DFT results

r²SCAN run on 2H-molybdenum disulfide, nitrogen replacing sulfur, 2H structure, cell fixed at measured values, net charge -1, local symmetry C_3v finished: mean N–Mo distance (defect N to 3 Mo neighbours) = 2.018 Å, total spin moment m_spin = 0 Bohr magnetons